Simulation summary

HSE06 run on hexagonal BN, antisite N on the B sublattice, at the measured lattice, charge +1, spin 1/2, about D3h symmetry, nucleus: B with 3 N at 1.44 to 1.45 Å, 4.41 Å from the atom with the most spin, mean of 6 alike (remark: in a test radical the isotropic part was over 25% off the all-electron value) finished: principal ¹¹B hyperfine value (smallest in size) = -0.22 MHz, principal ¹¹B hyperfine value (middle in size) = -0.23 MHz, principal ¹¹B hyperfine value (largest in size) = 0.54 MHz, core-polarization part of the isotropic ¹¹B hyperfine coupling = -0.03 MHz